the reaction HCOOH* → COOH* + H* on Ru(10-15) precovered with 2.2 tmm per nm², 1.35 nm² cell, tmm: trimethylenemethane
functional: optB88-vdW//rev-vdW-DF2
remark: the same calculation in rev-vdW-DF2 missed its lab check on clean surfaces' barriers; the layer rearranges into a lower form than its reference; an adsorbed state may be short-lived; the layer has a lower arrangement that the search missed; the barrier may be too high, as the path starts above the reactants' lowest state; counts from the reactant's rearranged layer; the top may be too high, as its layer is in a higher form than the reactant's; the search may have missed a lower arrangement of the layer
activation energy from the adsorbed reactant: 0.61 eV

CaF$_2$ in Fm-3m, No. 225, point defect H$_{i}$, total magnetization (μB): 1 for q = 0, 0 for q = -1
functional: HISS
remark: one charge is never the lowest (negative U); such barriers missed their lab check, and real ones can be far lower
E$_b$,n (classical, CC diagram, q = 0 before capture): 0.39 eV
electron capture barrier from Marcus theory (initial charge state 0): 0.36 eV
classical hole capture barrier at charge -1 from the configuration coordinate diagram: 2.32 eV
Marcus barrier for hole capture in charge state -1: 2.23 eV

pre-reaction complex of the gas-phase insertion AlH(CH$_3$)$_2$ + SiHCl → Al(SiH$_2$Cl)(CH$_3$)$_2$, multiplicity = 1
functional: ωB97M-V//ωB97X-D3(BJ)
remark: not checked against measurements
H(298 K) − ΣH(free reactants, 298 K): -103.9 kJ mol⁻¹

amorphous Ga2O3, Ga atom (neighbours O at 1.83, 1.84 and 1.87 Å; H at 1.53 Å; nearest metal Ga at 3.01 Å; 1.53 Å from the defect) at interstitial H (charge -1; as H on metal; nearest metals Ga at 1.5 Å, Ga at 2.6 Å, Ga at 2.6 Å, Ga at 2.7 Å and Ga at 3.4 Å)
functional: LAK ΔSCF on r2SCAN geometries
remark: not checked against measurements; a learned potential made the glass; usually not the lowest form at this charge; without the cell's charged background, about 0.2 eV higher per unit of positive charge
ΔE$_B$(Ga 2p) with respect to the pristine-film Ga average: -0.70 eV

H-transfer step from adsorbed CH$_3$CH$_2$C to the Ir(100) surface, CH$_3$CH$_2$C* → CH$_3$CHC* + H*
functional: r2SCAN+rVV10//rev-vdW-DF2
remark: not checked against measurements
reaction energy for separately adsorbed reactants and products: -0.12 eV

Si(100)-(2×1), with one OH and one H on each dimer, and every OH on the same side of the row, surface O atom (bonded to H, and to Si of the adsorbate; donating an H bond to O; 1.4 Å above the adsorbate-free surface's top heavy atom) beside reacted SiF2 (turned into F2HOSi (with OH from the slab, on Si)), coverage 0.85 per nm²
functional: HSE06 ΔSCF on r2SCAN+rVV10 geometries
remark: its lab check passed, but had no case like this; the surface is metastable, as it has a lower form; other products may be lower
O 1s core-level binding energy (CLBE, from the surface's pre-adsorption vacuum level, aligned to one measured peak): 536.72 eV

In-Ga-Zn oxide (amorphous, 1:1:2 metal atomic ratio), O atom (bonded to 1 In, 1 Ga and 2 Zn; 3.94 Å from the defect) at interstitial H (charge -1; as a hydroxyl; nearest metals Zn at 2.5 Å, Zn at 2.6 Å, Ga at 2.7 Å, In at 2.9 Å and Zn at 3.0 Å)
functional: HSE06 on r2SCAN geometries
remark: such values missed their lab check; a learned potential made the glass; metals trap two of the electrons, and in HSE06 such forms are almost never as stable as charge +1; includes a lasting rearrangement of the glass
¹⁷O quadrupole coupling constant (C_Q): 3.29 MHz

the reaction SiH3Cl* → SiH2Cl* + H* on Si-terminated tetragonal WSi2(112) precovered with 16.9 F per nm², 1.24 nm² cell
functional: rev-vdW-DF2
remark: this method missed its lab check on clean surfaces' barriers; the surface itself rearranges; the layer has a lower arrangement that the search missed; the barrier may be too high, as the path starts above the reactants' lowest state; the layer rearranges into a higher form than its reference, and a lower one may exist; may include a further rebuilding of the surface
activation energy from the adsorbed reactant: 2.44 eV

(101)-oriented alpha-cristobalite SiO$_2$ with 4.9 Q3 Si-OH surface sites per nm², band of the Si-O stretch of OH bonded to Si (the lower in wavenumber of 2 such; 2 modes per cell) at the reacting site after the step O-H* + Mo(NMe2)4 → O-Mo(NMe2)3* + HNMe2, cell area 1.6 nm²
functional: rev-vdW-DF2
remark: the product may have lower forms
average length of the bonds undergoing the stretching vibration: 1.643 Å

gas-phase conversion of MoF$_5$ to Mo(HCOO)F$_4$ via protonolysis by HCOOH with release of HF
functional: r2SCAN-D4//ωB97X-D3(BJ)
remark: the same calculation in ωB97M-V missed its lab check on activation energies; a lower saddle may exist
enthalpic barrier at 298 K from infinitely separated reactants along the doublet reaction path: -12.2 kJ mol⁻¹

Be-doped layered hexagonal ZnO (25% of cation sites, layers held flat), epitaxially strained to the (0001) plane of the wurtzite phase at +1% biaxial strain, single Zn$_{36}$Be$_{12}$O$_{48}$ SQS
functional: r2SCAN+rVV10
remark: not checked against measurements
energy above the wurtzite film: 206.1 meV per formula unit

reaction Zr(CH3O)(MeCp)2(CH3)(g) + 25/6 Al(CH3CH(CH2)CH3)3(g) → ZrAl3(s) + 7/6 Al(MeCp)(g) + cyclo[C(CH2)CHCHCHCH](g) + 25/4 CH3CH(CH3)CH3(g) + 25/4 CH3C(CH2)CH3(g) + CO(g) + 35/12 H2(g)
functional: RPBE//rev-vdW-DF2
remark: this method missed its lab check, putting depositions too far uphill
ΔE$_{elec}$ of reaction: 2.47 eV
reaction free energy at 200 °C with each gas at 1 bar: -7.87 eV
reaction free energy at 300 °C with each gas at 1 bar: -9.80 eV
reaction free energy at 400 °C with each gas at 1 bar: -11.71 eV